N on O's site near the interface of amorphous HfO2 on amorphous InGaZn4O7, 5.5 Å into the amorphous HfO2 from interface 2, at a site bonded to 4 Hf / r2SCAN (remark: one site in one model; one charge is only metastable; includes a wider rearrangement of the stack; not converged with the cell's size; the same calculation in HSE06 missed its lab check) / (+5/+4) charge transition level above the VBM of amorphous InGaZn$_{4}$O$_{7}$: 1.40 eV / (+4/+3) charge transition level above the VBM of amorphous InGaZn$_{4}$O$_{7}$: 1.46 eV / (+4/-1) charge transition level above the VBM of amorphous InGaZn$_{4}$O$_{7}$: 1.39 eV / (+3/+2) charge transition level above the VBM of amorphous InGaZn$_{4}$O$_{7}$: 1.46 eV / (+2/+1) charge transition level above the VBM of amorphous InGaZn$_{4}$O$_{7}$: 1.61 eV / (+1/0) charge transition level above the VBM of amorphous InGaZn$_{4}$O$_{7}$: 1.64 eV
V_O–N complex near the a-Al$_{2}$O$_{3}$/a-InGaZn$_{4}$O$_{7}$ interface, distance from interface 1 into the amorphous Al$_{2}$O$_{3}$: 0.2 Å / HSE06 (remark: one site in one model; a metastable level; the defect moves or rebonds away from this site; includes a wider rearrangement of the stack; this method missed its lab check) / (+4/+3) charge transition level above the VBM of amorphous InGaZn$_{4}$O$_{7}$: 1.53 eV